Calculated properties

We ran r²SCAN on tetragonal intermetallic ScInSn<sub>2</sub> in P4/mmm and found that its states at the Fermi level per eV per atom of its element (Sc 3d) is 0.91, its states at the Fermi level per eV per atom of its element (In 5s) is 0.081, its states at the Fermi level per eV per atom of its element (In 5p) is 0.26, its states at the Fermi level per eV per atom of its element (Sn 5s) is 0.075 and its states at the Fermi level per eV per atom of its element (Sn 5p) is 0.32.